Calculated properties

Crystal, Symmetry, System, Functional, Remark, Result
dissociation of adsorbed CH3CH2OH into adsorbed CH3CH2O and H on O-precovered Mo(110) (10.7 O atoms per nm²), -, cell cross-section 1.12 nm^2, harmonic transition-state theory on RPBE//rev-vdW-DF2, the layer has a lower arrangement that the search missed; any barrier to entering the layer is left out, "log10 of the reaction probability per collision from the gas (300 °C, if the layer doesn't block it) -8.5"
c-silicon, -, "S–Ni complex (S_Si–Ni_i), charge +1, spin 1/2, about C1 symmetry, nucleus: Si with 4 Si at 2.34 to 2.35 Å, 5.23 Å from the atom with the most spin", DD-PBE0 on HSE06 geometries, the isotropic part lacks core polarization, isotropic ²⁹Si hyperfine coupling a -15.7 MHz; axial ²⁹Si hyperfine coupling b (A∥ = a + 2b) -1.23 MHz
β-Si3N4(0001) with 6.0 Si-H and 6.0 NH per nm², -, "O atom (bonded to Si of the surface; accepting an H bond from N) of reacted O3 (split into OH (with H from the slab, on Si), O (on Si) and O (on N)), coverage 0.67 per nm²", PBEsol ΔSCF on r2SCAN+rVV10 geometries, "not checked against measurements; other products may be lower; less sure, as electrons probably drifted into a level that the hole pulls down", core-level O 1s binding-energy shift (relative to O bonded to 2 O in gaseous O3) -13.74 eV
Si(OSiH3)(OH)2-OSiH3 (SiO2 cluster model) + F⁻ at TS1 of aqueous Si-O bond cleavage, -, "6 further explicit waters, etchant at 1 mol/L, associative path; at this point: Si-F forms", ωB97M-V/SMD//B3LYP-D4, -, Si-O Wiberg bond order (bond to the leaving group) 0.64; intrinsic atomic orbital charge on the central Si 1.89 e; intrinsic atomic orbital charge on the leaving O -1.03 e; Si-F Wiberg bond order (forming bond) 0.22
the reaction TiF4* → TiF3* + F* on Al-terminated γ-TiAl(110) precovered with 8.8 CH3 per nm², -, 1.37 nm² cell, r2SCAN+rVV10//rev-vdW-DF2, "the same calculation in rev-vdW-DF2 missed its lab check on clean surfaces' barriers; the surface itself rearranges; the layer rearranges into a higher form than its reference, and a lower one may exist; the layer has a lower arrangement that the search missed; the barrier may be too high, as the path starts above the reactants' lowest state; the search may have missed a lower arrangement of the layer; may include a further rebuilding of the surface; the layer is metastable; the slab's lower magnetic state isn't used", activation barrier from the adsorbed reactant 1.33 eV
Hf(NEtMe)4 adsorbed on bare rutile SnO2(110), -, molecularly adsorbed at 0.58 per nm², r2SCAN+rVV10, "partly dissociated, with a bond stretched by over 18%; at best metastable, as a reacted form is lower in r2SCAN+rVV10", deformation energy of the surface 2.66 eV; deformation energy of the adsorbate 5.41 eV; interaction energy of the deformed adsorbate and surface -12.08 eV; nonlocal dispersion term of the adsorption energy -1.46 eV
normal Ge-Ge bond close to the Ge(001)/GeO2 interface in model 2, -, "0.0 Å into the Ge from interface 1, at a site bonded to 3 Ge + 1 O", DFT-HSE06, one site in one model; shallow levels aren't counted, stable charge across the gap of Ge 0.00 e
reaction SiH3N(CH3)2* → SiH2N(CH3)2* + H* on Ni/Si-terminated NiSi(111) precovered with 1.9 (EtCp) per nm², -, cell cross-section 1.54 nm^2, optB88-vdW//rev-vdW-DF2, the same calculation in rev-vdW-DF2 missed its lab check on clean surfaces' barriers; the saddle has no imaginary mode on a rigid slab; the saddle is mainly another motion than the bond's breaking, activation barrier from the adsorbed reactant 0.16 eV
orthorhombic Hf0.5Zr0.5O2 capacitor with TiN(111) electrodes and an excess of 5.6 oxygen atoms per nm², -, "interstitial O (1.2 Å outside the electrode's outer plane that the polarization points towards; nearest its centre are O at 0.0 Å, Hf at 2.0 Å and Ti at 2.1 Å) in a stack", PBEsol on r2SCAN geometries, atoms' shifts narrowly missed their lab check; one small model of the interface; the oxide has a head-to-head domain wall; includes a wider rearrangement of the stack; atoms move off their sites, initial-state N 1s binding-energy shift caused by the defect (one atom 3.0 Å from the defect's centre) 0.00 eV; initial-state O 1s binding-energy shift caused by the defect (one atom 3.0 Å from the defect's centre) -0.04 eV; initial-state O 1s binding-energy shift caused by the defect (one atom 3.1 Å from the defect's centre) 0.02 eV; initial-state O 1s binding-energy shift caused by the defect (mean over 3 atoms 3.2 Å from the defect's centre) 0.00 eV; initial-state Ti 2p binding-energy shift caused by the defect (one atom 3.5 Å from the defect's centre) 0.00 eV
"shorted FeCAP made of (001)-oriented Pca21 Hf0.5Zr0.5O2 and (111)-oriented, titanium-terminated TiN electrodes", -, "8 cation planes thick, ordered alloy, rock-salt TiN strained to fit the film, abrupt single-domain model, polarization counted from cubic fluorite, polarized from bottom to top, with one added O atom between cation planes 4 and 5 from the bottom, one per 79 Å², neutral cell", PBEsol with a finer k-mesh on r2SCAN+rVV10 geometries, not checked against measurements; the added atom left the layer that it was put in; the film became distorted at an interface, "formation energy of the added O (relative to O2 at 0 K, uncorrected) -4.34 eV"
hafnium oxide, Pca21, "Y at the Hf position (YHf), charge 0, spin 1/2, about C1 symmetry, nucleus: Hf with 7 O at 2.09 to 2.21 Å, 2.13 Å from the atom with the most spin", DD-PBE0 on HSE06 geometries, "a lower, rearranged state exists; the defect's images may have set the spin's place; the electron may be partly the host's own; the isotropic part lacks core polarization", isotropic ¹⁷⁷Hf hyperfine coupling a -15.8 MHz; axial ¹⁷⁷Hf hyperfine coupling b (A∥ = a + 2b) -0.51 MHz
2H-molybdenum ditelluride, P63/mmc, Be at the Mo position (BeMo), G₀W₀@r2SCAN + r2SCAN+rVV10 relaxation energies, not converged with the cell's size; a charge may not be stable; not checked against measurements, transition level above valence band (0/-1) 0.56 eV